Calculated properties

According to r2SCAN on r2SCAN+rVV10 geometries, a free-standing (001) film of 6 cation layers cut from polar orthorhombic (Pca21) ZrO2 (polar axis c, 1×2 cell, with 3 × (OH⁻ added on the positive face and H⁺ added on the negative face) per 53 Å² cell) (remark: not checked against measurements; sensitive to the arrangement of H) has a ΔE_vac (P+ surface minus P− surface) of 0.51 eV.